Simulation summary

At the r²SCAN level, Ti4Co7Si4 [P42/nmc] shows a bulk modulus of 208 GPa.
According to r²SCAN, NaScSnO4 [P21/c] has a magnetic moment of 0.00 μB per atom.
At the RPBE level, the (001) surface of Ta9Au2 [I4/mmm] shows an adsorption energy of CO by RPBE of -0.37 eV.
According to r²SCAN, tetragonal HfY2Ca2CO2N2 [I4/mmm] has a bulk modulus of 154 GPa.